Calculated properties

Calculations on Hf2Ti2CrN4 (space group Cm) with HSE03 yield an average DOS within approximately ±0.4 eV of the Fermi level of 0.338 states/eV per atom, a spin polarization near the Fermi level of -16.47 % and a max. atomic spin moment ms of 2.561 μ_B.